{"compound": "Pt₃Zn₃SnSb", "space_group": "Pmm2", "method": "revPBE", "remark": "doubtful: it includes the strain energy of another functional's geometry", "formation energy [eV per atom]": -0.22}